Simulation summary

[r²SCAN+rVV10] amorphous Si2N2O, reaction Si-N + HCl → Si-Cl + H-N of one molecule with one Si-N bond, at one 1.73 Å bond picked for a low transition state, with the attacked Si bonded to 1 O and 3 N, and the leaving N to 3 Si at angles of 93° and 156° to the bond, in the product (remark: a learned potential made the glass; the attacked bond doesn't fully break): separation between the Si under attack and the departing N = 1.94 angstrom, internuclear distance r between the attacked silicon and the chlorine of the attacking molecule = 2.13 angstrom, internuclear distance r from the transferred H to the Cl of the attacking molecule = 3.69 angstrom, d(N_leaving–H_transferred) = 1.03 angstrom
[r²SCAN+rVV10] a-SiOCN (11 at.% H, Si40O40N18C10H14 supercell), reaction Si-N + HBr → Si-Br + H-N of one molecule with one Si-N bond, at one 1.75 Å bond picked for a low transition state and for a low product, with the attacked Si bonded to 2 O and 2 N, and the leaving N to 3 Si at angles of 125° and 126° to the bond, with the molecule beside it, before it reacts (remark: the glass is a bond-switching model): separation between the Si under attack and the departing N = 1.75 angstrom, internuclear distance r between the attacked silicon and the bromine of the attacking molecule = 5.96 angstrom, internuclear distance r from the transferred H to the Br of the attacking molecule = 1.53 angstrom, d(N_leaving–H_transferred) = 6.45 angstrom
[r²SCAN+rVV10] Si-rich a-SiN:H with 13 at.% H (Si52N56H16 model), reaction Si-N + HBr → Si-Br + H-N of one molecule with one Si-N bond, at one 1.74 Å bond picked for a low transition state and for a low product, with the attacked Si bonded to 2 N and 2 Si, and the leaving N to 1 H and 2 Si at angles of 113° and 138° to the bond, with the molecule beside it, before it reacts (remark: the glass is a bond-switching model): separation between the Si under attack and the departing N = 1.74 angstrom, internuclear distance r between the attacked silicon and the bromine of the attacking molecule = 4.35 angstrom, internuclear distance r from the transferred H to the Br of the attacking molecule = 1.49 angstrom, d(N_leaving–H_transferred) = 4.77 angstrom